| Compound | Case | Theory | Remark | Smallest-magnitude principal value of the ²⁷Al hyperfine tensor [MHz] | ²⁷Al principal hyperfine constant A_ii (middle in magnitude) [MHz] | Largest-magnitude principal component of A(²⁷Al) [MHz] |
|---|---|---|---|---|---|---|
| wurtzite AlN | Ti-Zr pair (Ti_Al–Zr_Al), charge 0, spin 1, about Cs symmetry, nucleus: Al with 4 N at 1.88 to 1.92 Å, 3.0 Å from the atom with the most spin | DFT-HSE06 | the ground state is unsure; the isotropic part lacks core polarization | 8.34 | 8.61 | 10.0 |